bare NiSi (010) substrate (Pnma axes, b < a, c), surface Ni atom (bonded to 5 Si, and to Ni of the adsorbate; 0.1 Å below the adsorbate-free surface's top heavy atom) beside reacted Ni(CO)4 (split into C3NiO3 (on Ni and Si) and CO (on Ni)), coverage 0.89 × 10¹⁴ cm⁻² | PBEsol ΔSCF on r2SCAN+rVV10 geometries (remark: its lab check passed, but had no case like this; the thin slab distorts; the surface is metastable, as it has a lower form; its calibration, in a metal, may not carry over; other products may be lower) | Ni 2p3/2 core-level binding energy relative to E_F (calibrated against one experimental peak): 852.98 eV
bare (110) face of NiAl, surface Ni atom (bonded to H, 6 Al and 4 Ni, and to Si of the adsorbate; level with the adsorbate-free surface's top heavy atom; one of 2 alike) beside reacted trisilylamine (split into H7NSi3 (on Al and Ni) and 2 × H (on Ni)), coverage 1.08 × 10¹⁴ cm⁻² | PBEsol ΔSCF on r2SCAN+rVV10 geometries (remark: its lab check passed, but had no case like this; other products may be lower) | Ni 2p3/2 core-level binding energy relative to E_F (calibrated against one experimental peak): 853.10 eV | XPS chemical shift of Ni 2p3/2 from the substrate component: 0.23 eV